Calculated properties

We ran PBEsol on ScAl2P3 in P-6m2 and found that its density of states within about 0.4 eV of the Fermi level is 0.249 states/eV per atom.

When intermetallic BaPt2Al2 in I4/mmm is calculated with r2SCAN, the density of states within about 0.4 eV of the Fermi level is 0.442 states/eV per atom.

We ran rev-vdW-DF2 on neutral Pt(Te) (site 1 of 2) in ordered PtS0.25Se1.25Te0.5 in P1 (calculated in a cell of 24 atoms) and found that its density of states within about 0.4 eV of the Fermi level is 0.252 states/eV per atom.

When rock-salt CrN in Fm-3m is calculated with LDA (remark: not the ground state), the density of states within about 0.4 eV of the Fermi level is 1.095 states/eV per atom and the spin polarisation near the Fermi level is 48.35 %.

We ran PBEsol on neutral V(Ti) (site 1 of 2) in intermetallic Ti5TaIr2 in P-4m2 (calculated in a cell of 32 atoms) and found that its density of states within about 0.4 eV of the Fermi level is 1.166 states/eV per atom.

When the lithium uranium iron phosphide LiUFe4P4 in Cmmm is calculated with r2SCAN, the density of states within about 0.4 eV of the Fermi level is 0.670 states/eV per atom.

When Ir(Al) in NiAs-type aluminium phosphide (Ir doping level: 2.78%) is calculated with PBEsol (remark: doubtful), the density of states within about 0.4 eV of the Fermi level is 0.209 states/eV per atom.

When CaCuAl in P31m is calculated with WC, the density of states within about 0.4 eV of the Fermi level is 0.538 states/eV per atom.

When Al substituting for Ni in MgY2Ni in P4/mmm (12.5% Al) is calculated with HSE06, the density of states within about 0.4 eV of the Fermi level is 0.559 states/eV per atom.

We ran LDA on La2Zn2CdGa2 in C2/m and found that its density of states within about 0.4 eV of the Fermi level is 0.559 states/eV per atom.

When Ag substituting for Ni (site 3 of 4) in Ti2MoNi9 in P4/mmm (1 in 36) is calculated with r2SCAN, the density of states within about 0.4 eV of the Fermi level is 0.805 states/eV per atom, the spin polarisation near the Fermi level is 39.26 %, the net spin moment of the cell is 9.638 μB and the largest spin moment on one atom is 1.029 μB.

We ran r²SCAN+SOC on neutral Os(i) in lead osmium oxide PbOsO3 in I41/amd (calculated in a cell of 40 atoms) and found that its density of states within about 0.4 eV of the Fermi level is 0.499 states/eV per atom.

We ran HSE12s on intermetallic CoCuIn in Cmcm and found that its density of states within about 0.4 eV of the Fermi level is 0.272 states/eV per atom and its largest spin moment on one atom is 2.030 μB.

We ran r2SCAN on neutral Mg(i) in strontium magnesium platinum silicide SrMgPt2Si2 in P-3m1 (calculated in a cell of 54 atoms) and found that its density of states within about 0.4 eV of the Fermi level is 0.339 states/eV per atom.

When As substituting for P in Nb2CP in P63/mmc (25% As) is calculated with PBEsol, the density of states within about 0.4 eV of the Fermi level is 0.340 states/eV per atom.

When Fe(Nb) in 2H-niobium(IV) selenide in P63/mmc (1 of 8 replaced) is calculated with PBEsol+SOC, the density of states within about 0.4 eV of the Fermi level is 0.559 states/eV per atom, the net spin moment of the cell is 0.126 μB and the largest spin moment on one atom is 0.024 μB.

When Ta(Ti) (6-fold site) in titanium tungsten aluminum carbide Ti2W2AlC3 in P63mc (Ta doping level: 25%) is calculated with TPSS, the density of states within about 0.4 eV of the Fermi level is 0.344 states/eV per atom.

We ran HSE06 on Al(In) (next to 2 Ir) in intermetallic BaIrIn4 in Pmma (1 of 16 replaced) and found that its density of states within about 0.4 eV of the Fermi level is 0.296 states/eV per atom.

We ran r2SCAN on Cl(Se) (site 3 of 3) in GaIn6Te4Se3 in Cm (1 of 9 replaced) and found that its density of states within about 0.4 eV of the Fermi level is 0.401 states/eV per atom.

When intermetallic Pd6CuGa in P4/mmm is calculated with HISS, the density of states within about 0.4 eV of the Fermi level is 0.598 states/eV per atom.

We ran r²SCAN+SOC on intermetallic Rh2Pd in P-3m1 and found that its density of states within about 0.4 eV of the Fermi level is 1.524 states/eV per atom.

We ran r²SCAN+rVV10 on Fe substituting for Ge in Hf4Co7Ge6 in Im-3m (1 in 12) and found that its density of states within about 0.4 eV of the Fermi level is 0.531 states/eV per atom, its spin polarisation near the Fermi level is 8.35 %, its net spin moment of the cell is 15.34 μB and its largest spin moment on one atom is 3.090 μB.

When the palladium silver telluride Pd4Ag3Te in I4/mmm is calculated with BEEF-vdW, the density of states within about 0.4 eV of the Fermi level is 0.439 states/eV per atom.

We ran HSE06 on neutral Ru(Si) (site 3 of 3) in ruthenium platinum palladium silicide Ru3PtPd2Si3 in Pm (calculated in a cell of 36 atoms) and found that its density of states within about 0.4 eV of the Fermi level is 0.439 states/eV per atom.

When Zr(V) in tetragonal V2ZnO4 (1 of 8 replaced) is calculated with PBEsol, the density of states within about 0.4 eV of the Fermi level is 0.515 states/eV per atom, the spin polarisation near the Fermi level is 1.08 %, the net spin moment of the cell is 1.433 μB and the largest spin moment on one atom is 1.645 μB.

We ran HSE03 on Ca2RuGa in R3m and found that its density of states within about 0.4 eV of the Fermi level is 0.576 states/eV per atom.

When Au(Mg) (4-fold site) in intermetallic Mg6YAg4 in P-6m2 (1 of 18 replaced) is calculated with LDA, the density of states within about 0.4 eV of the Fermi level is 0.423 states/eV per atom.

When neutral V(Sc) (site 1 of 3) in intermetallic Sc5CuZn4 in P4/mmm (calculated in a cell of 40 atoms) is calculated with PBEsol, the density of states within about 0.4 eV of the Fermi level is 0.891 states/eV per atom.

When Ti6ZnGa in Pm-3 is calculated with r²SCAN+SOC, the density of states within about 0.4 eV of the Fermi level is 1.070 states/eV per atom.

When Si(Ga) in hafnium gallium carbide Hf2GaC in R3m (1 of 7 replaced) is calculated with BEEF-vdW, the density of states within about 0.4 eV of the Fermi level is 0.343 states/eV per atom.

We ran PBEsol on neutral W(Al) (site 1 of 2) in tungsten aluminum nitride WAlN2 in P3m1 (calculated in a cell of 32 atoms) and found that its density of states within about 0.4 eV of the Fermi level is 0.241 states/eV per atom.

When Mn(Nb) (site 2 of 4) in intermetallic TiTaNb6 in Amm2 (1 of 24 replaced) is calculated with PBEsol, the density of states within about 0.4 eV of the Fermi level is 1.360 states/eV per atom.